Crystal; System; Functional; Remark; Result
isolated AlN(100) slab of 8 cation planes built from the B1 (Fm-3m) phase; cell: 2×2, cell area: 32 Å², H2O uptake: 2 per face per cell; LDA on r2SCAN+rVV10 geometries; "not checked against measurements; it may have no barrier to the lower form; only metastable"; E − E(bulk P63mc wurtzite + free H2O) at 0 K 110.1 meV per cation
a free-standing (110) film of 10 cation layers cut from zinc blende (F-43m) GaN; indexed on a 4.5 × 4.5 × 4.5 Å cell, 2×2 cell, with 6 H2O taken up on each face per 57 Å² cell; LDA on r2SCAN+rVV10 geometries; not checked against measurements; "E − E(bulk P63mc wurtzite + free H2O) at 0 K -237.4 meV per cation; energy of the crystal that it was cut from relative to the bulk wurtzite (P63mc) phase 11.4 meV per cation"